Computed values

C1 Ta2 (P-3m1, trigonal), interstitial oxygen atom (Oᵢ), H₂O and H₂ partial pressures of 1 bar each, compound formation neglected | RPBE on rescaled r²SCAN geometries (remark: not checked against measurements) | base-10 logarithm of the solid solubility of oxygen at 100 °C in atoms per matrix atom -10.4 | base-10 logarithm of the solid solubility of oxygen at 400 °C in atoms per matrix atom -6.9 | base-10 logarithm of the solid solubility of oxygen at 800 °C in atoms per matrix atom -5.1
zinc-blende GaAs (F-43m, cubic), interstitial tantalum atom (Taᵢ), +1 charge state, spin-1, near-C_3v symmetry | HSE06 | spin population summed over all As atoms 0.50 electrons | spin population summed over all Ga atoms 0.24 electrons | spin population summed over all Ta atoms 1.26 electrons
clean anatase TiO₂(101) surface, ordered monolayer of the carboxylic acid C8H8O2 (R-COOH → RCOO* + H*, R = benzyl, H* on a surface anion), molecules packed at 2.58 per nm², 1 to a cell | rev-vdW-DF2 (remark: this kind of calculation missed its lab check; such changes were mostly too negative) | work function change upon coating (vacuum level shift, no band bending) -1.29 eV
V_Si plus added H close to the interface between Si₃N₄ and Si(001), depth in Si = 3.8 Å, relative to interface 1 | HSE06 (remark: one site in one model; a broken-symmetry spin state) | total spin magnetization in charge state -1 0.00 μ_B | shortest interatomic distance from the H atom to a bonded neighbour, Si, charge state -1 1.493 angstrom | IAO charge of the H atom, charge state -1 -0.08 e | highest Hirshfeld atomic spin density, on Si, q = -1 -0.47 μ_B
Ga2 O3 (C2/m, monoclinic), (101) facet, β-gallia-type structure, axes b < c < a, β = 104°, 16.4 Å slab, relaxed in the 1×1 cell, a corrugated cut whose sides interlock by 1.27 Å, with Ga outermost on both sides, for the O atom 0.36 Å below the outermost atom | r²SCAN (remark: may depend on the slab's thickness; the clean faces are a reconstruction, which may need heat to form) | outward relaxation relative to the bulk-terminated position 0.01 angstrom | magnitude of the lateral shift from the unrelaxed bulk position 2.07 angstrom | q_Bader -1.20 e | minimum O-Ga distance 1.773 angstrom
cubic Y₂O₃ (Ia-3, cubic), germanium–vacancy complex (Ge_Y–v_O), charge -1, on the Y site with 6 O at 2.25 to 2.33 Å, atom: O with 1 Ge at 1.91 Å and 3 Y at 2.32 to 2.36 Å, 1.9 Å from the defect | r²SCAN | QTAIM atomic charge of O in the ground state -1.40 e | shift in the QTAIM atomic charge of O from its value in the defect-free crystal 0.07 e
ordered Ga₀.₇₅Al₀.₂₅P (P-43m, cubic), hafnium-for-gallium substitution (Hf_Ga), alloy with an ordered atomic arrangement | HSE06 | shortest Hf–P bond length, q = +1 2.51 angstrom | off-center displacement of Hf (charge state +1) 0.02 angstrom
zinc on the Sc sublattice at the Σ5 (310)[001] symmetric tilt grain boundary in L1₂-ordered Al₃Sc, solute coverage 0.95 atoms/nm² | PBEsol + Landauer transport (remark: the same calculation in r2SCAN missed its lab check on pure metals' clean boundaries; may not be converged) | excess specific resistance relative to the clean boundary -0.040 fΩ m² | specific resistance 1.72 fΩ m² | mean electron reflectivity 50.0 % | area-normalised Landauer conductance, G/A 0.2908 ×10¹⁵ S/m²
Al₂O₃/In₀.₅Ga₀.₅As(110) interface with a nearby arsenic vacancy, In₀.₅Ga₀.₅As side of interface 2 (lower (110) face, against Al₂O₃), 9.1 Å deep, coordinated by 2 Ga + 2 In | HSE06 (remark: one site in one model; this method missed its lab check) | 69Ga isotropic hyperfine interaction at the main spin-bearing atom, charge state 0 2019.7 MHz
interstitially incorporated Ge close to where the HfO₂/SiO₂ stack meets a strained Si₀.₇₅Ge₀.₂₅(001) layer pseudomorphic to Si, 7.0 Å into the Si0.75Ge0.25 from interface 4, the lower (001) face of Si0.75Ge0.25 against SiO2, bonded to 2 Ge + 4 Si at charge +2, bonded to 3 Si at charge -2 | HSE06 (remark: one site in one model; this method missed its lab check) | effective U for charge state +1 -0.49 eV | effective U for charge state 0 0.81 eV
hafnon (HfSiO₄), nitrogen–silicon complex (N_O–Si_Hf), ground-state configuration in each charge state | HSE06 (remark: the supercell may bias an open shell's anisotropy; not checked against measurements) | lowest principal value of the force dipole tensor at defect charge q = 0 (positive when it dilates the crystal) -21.4 eV | middle principal value of the elastic dipole tensor Pij at q = 0 (positive = expands the crystal) -17.3 eV | largest principal value of the elastic dipole tensor in charge state 0 (positive for lattice expansion) 2.8 eV
gas-phase dissociation PtMe2(PMe3) → PtMe2 + PMe3 | B2GP-PLYP-D3(BJ)//ωB97X-D3(BJ) (remark: not checked against measurements) | dissociation energy at 0 K 1.88 eV
am-Al₂O₃ with a surface OH concentration of 7.2 per nm², N atom (in C12H31MoN4; bonded to 2 C and Mo; accepting an H bond from O) of reacted Mo(NtBu)2(NMe2)2 (turned into C12H31MoN4 (with H from the slab, on O)), at a coverage of 0.45/nm² | r²SCAN ΔSCF on r²SCAN+rVV10 geometries (remark: its lab check passed, but had no case like this; one small patch, and a learned potential made the glass; the surface is metastable, as it has a lower form; other products may be lower) | BE(N 1s) relative to E_vac of the surface prior to adsorption (single-line experimental calibration) 403.38 eV
O interstitial close to the Si(001)/HfO₂ interface, 0.7 Å into the Si from interface 1, the upper (001) face of Si against HfO2, bonded to 2 Si at charge 0, bonded to 1 Hf + 2 Si at charge -2, Fermi level at the VBM of Si, against O2 molecules | HSE06 (remark: one site in one model; not checked against measurements) | formation energy (q = 0) -4.00 eV | formation energy (q = -2) -1.01 eV
wurtzite AlN (P6₃mc, hexagonal), germanium–yttrium complex (Ge_Al–Y_Al), charge 0, spin 1/2, about C1 symmetry, nucleus: Ge with 4 N at 1.91 to 1.96 Å, part of the defect and with the most spin | DD-PBE0 on HSE06 geometries (remark: this charge is never the stable one; the sign means little, as η is near 1) | germanium-73 quadrupole coupling constant (QCC) 23.1 MHz
monoclinic HfO₂ (P2₁/c, monoclinic), calcium–sulfur complex (Ca_Hf–S_O), charge 0, on the O site with 3 Hf at 2.04 to 2.14 Å, atom: O with 1 S at 1.70 Å, 2 Hf at 2.11 to 2.44 Å and 1 Ca at 2.24 Å, 1.7 Å from the defect | PBEsol ΔSCF on r²SCAN geometries (remark: such values missed their lab check) | O 1s core-level shift relative to the same site in the perfect crystal 1.56 eV | O 1s binding energy minus its site-averaged value in the defect-free lattice 1.32 eV